Compound, Space group, Method, ΔEf [eV atom⁻¹], experiment
Cu1 Rh3 Sn2, C2/m, DFT-r2SCAN, -0.38, -
chalcopyrite ZnGeP2, I-42d, HSE06+D3, -0.26, formation enthalpy -96.7 kJ/mol